Within r²SCAN, Fe4IrNiSi2 (space group P-4m2) is found to have a volume of 11.7 Å³/atom.

Ti3Ru3C4 (space group P3m1) was studied in GGA-PBEsol, where its formation enthalpy equals -0.02 eV/atom.

Within r²SCAN, tetragonal scheelite bismuth vanadium tetraoxide (-1% uniaxial strain parallel to [001]) is found to have a hole conductivity effective mass (directional harmonic mean) of 1.144 m0, a strain energy of 0.508 meV/atom and an applied uniaxial stress (σ > 0 for tension) of -1.282 GPa.

Within PET-OMAD-S (machine-learned potential), Mg5Cd (space group Amm2) is found to have a formation enthalpy of -0.04 eV/atom.